DFT results

- Ba$_6$IrPt [#148]: GGA-PBEsol C33 35.04 GPa, C44 10.17 GPa, Poisson's ratio (Voigt–Reuss–Hill average) 0.258, longitudinal sound speed in the polycrystalline material 2.288 km s⁻¹, speed of sound (shear waves, polycrystal) 1.308 km s⁻¹, Debye temperature (elastic) 121.3 K
- RbK₅P₂ [No. 156]: GGA-PBEsol C33 33.13 GPa, C44 5.43 GPa, Poisson's ratio (Voigt–Reuss–Hill average) 0.307, longitudinal sound speed in the polycrystalline material 3.428 km s⁻¹, speed of sound (shear waves, polycrystal) 1.810 km s⁻¹, Debye temperature (elastic) 184.2 K
- W$_4$Mo$_3$C$_7$ [#187]: HSE C33 1021 GPa, C44 322.6 GPa, Poisson's ratio (Voigt–Reuss–Hill average) 0.208
- Mn5Ir [P-62m]: GGA-PBEsol C33 625.4 GPa, C44 171.9 GPa, Poisson's ratio (Voigt–Reuss–Hill average) 0.276, longitudinal sound speed in the polycrystalline material 6.869 km s⁻¹, speed of sound (shear waves, polycrystal) 3.820 km s⁻¹, Debye temperature (elastic) 570.1 K
- La$_2$CoPdC [#123]: GGA-PBEsol C33 308.4 GPa, C44 15.34 GPa, Poisson's ratio (Voigt–Reuss–Hill average) 0.341
- MgCdSe$_2$ [#122]: r²SCAN C33 63.27 GPa, C44 23.92 GPa, Poisson's ratio (Voigt–Reuss–Hill average) 0.353, longitudinal sound speed in the polycrystalline material 4.029 km s⁻¹, speed of sound (shear waves, polycrystal) 1.919 km s⁻¹, Debye temperature (elastic) 212.9 K
- La$_2$RuNi$_3$Si$_4$ [#115]: GGA-PBEsol C33 202.3 GPa, C44 97.46 GPa, Poisson's ratio (Voigt–Reuss–Hill average) 0.261
- TaNb$_4$CN$_4$ [#107]: GGA-PBEsol C33 623.7 GPa, C44 104.7 GPa, Poisson's ratio (Voigt–Reuss–Hill average) 0.291, longitudinal sound speed in the polycrystalline material 7.449 km s⁻¹, speed of sound (shear waves, polycrystal) 4.044 km s⁻¹, Debye temperature (elastic) 610.8 K
- HfZr$_2$Ga$_2$ [#127]: GGA-PBEsol C33 169.4 GPa, C44 97.78 GPa, Poisson's ratio (Voigt–Reuss–Hill average) 0.249, longitudinal sound speed in the polycrystalline material 5.105 km s⁻¹, speed of sound (shear waves, polycrystal) 2.950 km s⁻¹, Debye temperature (elastic) 364.6 K
- BaCoGa6 [P4/mmm]: GGA-PBEsol C33 124.6 GPa, C44 37.19 GPa, Poisson's ratio (Voigt–Reuss–Hill average) 0.276
- Sc3HfCu2 [P4/mmm]: GGA-PBEsol C33 131.5 GPa, C44 55.11 GPa, Poisson's ratio (Voigt–Reuss–Hill average) 0.290, longitudinal sound speed in the polycrystalline material 4.753 km s⁻¹, speed of sound (shear waves, polycrystal) 2.587 km s⁻¹, Debye temperature (elastic) 325.5 K
- ZrSn$_2$S$_6$ [#162]: rVV10 C33 33.15 GPa, C44 7.90 GPa, Poisson's ratio (Voigt–Reuss–Hill average) 0.284
- La8Sb5S3 [R-3m]: GGA-PBEsol C33 92.39 GPa, C44 56.19 GPa, Poisson's ratio (Voigt–Reuss–Hill average) 0.271, longitudinal sound speed in the polycrystalline material 4.264 km s⁻¹, speed of sound (shear waves, polycrystal) 2.391 km s⁻¹, Debye temperature (elastic) 254.6 K
- Pt$_7$Ga$_2$Sn [#139]: GGA-PBEsol C33 265.4 GPa, C44 66.66 GPa, Poisson's ratio (Voigt–Reuss–Hill average) 0.364, longitudinal sound speed in the polycrystalline material 4.166 km s⁻¹, speed of sound (shear waves, polycrystal) 1.924 km s⁻¹, Debye temperature (elastic) 255.3 K
- Mg$_2$AgGaSe$_4$ [#121]: SOGGA C33 63.15 GPa, C44 20.92 GPa, Poisson's ratio (Voigt–Reuss–Hill average) 0.370, longitudinal sound speed in the polycrystalline material 4.080 km s⁻¹, speed of sound (shear waves, polycrystal) 1.855 km s⁻¹, Debye temperature (elastic) 213.0 K
- Ti$_2$RuSi$_2$ [#127]: GGA-PBEsol C33 228.5 GPa, C44 124.6 GPa, Poisson's ratio (Voigt–Reuss–Hill average) 0.258, longitudinal sound speed in the polycrystalline material 7.478 km s⁻¹, speed of sound (shear waves, polycrystal) 4.271 km s⁻¹, Debye temperature (elastic) 582.3 K
- Y$_3$Au$_2$Al [#123]: GGA-PBEsol C33 113.7 GPa, C44 41.91 GPa, Poisson's ratio (Voigt–Reuss–Hill average) 0.318, longitudinal sound speed in the polycrystalline material 3.944 km s⁻¹, speed of sound (shear waves, polycrystal) 2.036 km s⁻¹, Debye temperature (elastic) 240.2 K
- BaTa$_2$O$_6$ [#162]: r²SCAN C33 95.56 GPa, C44 31.51 GPa, Poisson's ratio (Voigt–Reuss–Hill average) 0.321, longitudinal sound speed in the polycrystalline material 4.639 km s⁻¹, speed of sound (shear waves, polycrystal) 2.381 km s⁻¹, Debye temperature (elastic) 317.2 K
- Sn$_2$SiGe$_3$ [#119]: GGA-PBEsol C33 94.59 GPa, C44 44.99 GPa, Poisson's ratio (Voigt–Reuss–Hill average) 0.248, H$_V$ (empirical estimate) 5.457 GPa, longitudinal sound speed in the polycrystalline material 4.571 km s⁻¹, speed of sound (shear waves, polycrystal) 2.647 km s⁻¹
- Sr$_2$Pt$_4$Si$_3$ [#119]: GGA-PBEsol C33 195.4 GPa, C44 49.77 GPa, Poisson's ratio (Voigt–Reuss–Hill average) 0.340, longitudinal sound speed in the polycrystalline material 4.221 km s⁻¹, speed of sound (shear waves, polycrystal) 2.080 km s⁻¹, Debye temperature (elastic) 260.3 K
- Zr$_4$WGe$_3$ [#140]: r²SCAN C33 292.5 GPa, C44 51.26 GPa, Poisson's ratio (Voigt–Reuss–Hill average) 0.281, longitudinal sound speed in the polycrystalline material 5.469 km s⁻¹, speed of sound (shear waves, polycrystal) 3.020 km s⁻¹, Debye temperature (elastic) 379.2 K
- Sc4HfN4 [R-3m]: r²SCAN C33 301.1 GPa, C44 59.86 GPa, Poisson's ratio (Voigt–Reuss–Hill average) 0.247, longitudinal sound speed in the polycrystalline material 7.095 km s⁻¹, speed of sound (shear waves, polycrystal) 4.113 km s⁻¹, Debye temperature (elastic) 578.9 K
- NbNi$_2$Al$_3$ [#123]: GGA-PBEsol C33 217.7 GPa, C44 125.9 GPa, Poisson's ratio (Voigt–Reuss–Hill average) 0.282, longitudinal sound speed in the polycrystalline material 6.775 km s⁻¹, speed of sound (shear waves, polycrystal) 3.734 km s⁻¹, Debye temperature (elastic) 523.9 K
- YZr$_2$N$_3$ [#164]: GGA-PBEsol C33 424.9 GPa, C44 177.7 GPa, Poisson's ratio (Voigt–Reuss–Hill average) 0.224, longitudinal sound speed in the polycrystalline material 8.021 km s⁻¹, speed of sound (shear waves, polycrystal) 4.783 km s⁻¹, Debye temperature (elastic) 679.5 K
- Mg$_2$Pd$_3$Sn$_2$ [#160]: GGA-PBEsol C33 169.6 GPa, C44 34.80 GPa, Poisson's ratio (Voigt–Reuss–Hill average) 0.350, longitudinal sound speed in the polycrystalline material 4.375 km s⁻¹, speed of sound (shear waves, polycrystal) 2.102 km s⁻¹, Debye temperature (elastic) 267.8 K
- ScMo$_2$Al$_4$ [#139]: GGA-PBEsol C33 313.4 GPa, C44 78.45 GPa, Poisson's ratio (Voigt–Reuss–Hill average) 0.239, longitudinal sound speed in the polycrystalline material 7.269 km s⁻¹, speed of sound (shear waves, polycrystal) 4.258 km s⁻¹, Debye temperature (elastic) 554.4 K
- Zn$_2$OSe [#122]: GGA-PBEsol C33 124.3 GPa, C44 52.87 GPa, Poisson's ratio (Voigt–Reuss–Hill average) 0.348, longitudinal sound speed in the polycrystalline material 4.939 km s⁻¹, speed of sound (shear waves, polycrystal) 2.387 km s⁻¹, Debye temperature (elastic) 314.9 K
- Ag$_3$Cu$_2$Al$_3$ [#160]: GGA-PBEsol C33 163.9 GPa, C44 39.96 GPa, Poisson's ratio (Voigt–Reuss–Hill average) 0.337, longitudinal sound speed in the polycrystalline material 4.788 km s⁻¹, speed of sound (shear waves, polycrystal) 2.373 km s⁻¹, Debye temperature (elastic) 320.7 K
- Ru$_6$RhAl$_7$ [#123]: HSE C33 373.9 GPa, C44 131.1 GPa, Poisson's ratio (Voigt–Reuss–Hill average) 0.268
- Hf$_3$Co$_2$Ga$_4$ [#174]: GGA-PBEsol C33 170.5 GPa, C44 107.4 GPa, Poisson's ratio (Voigt–Reuss–Hill average) 0.326
- Ti$_4$AuZn [#123]: GGA-PBEsol C33 154.6 GPa, C44 110.8 GPa, Poisson's ratio (Voigt–Reuss–Hill average) 0.311, longitudinal sound speed in the polycrystalline material 5.245 km s⁻¹, speed of sound (shear waves, polycrystal) 2.748 km s⁻¹, Debye temperature (elastic) 362.4 K
- LaAu4 [I4/mmm]: GGA-PBEsol C33 153.4 GPa, C44 14.29 GPa, Poisson's ratio (Voigt–Reuss–Hill average) 0.421, longitudinal sound speed in the polycrystalline material 3.101 km s⁻¹, speed of sound (shear waves, polycrystal) 1.148 km s⁻¹, Debye temperature (elastic) 140.8 K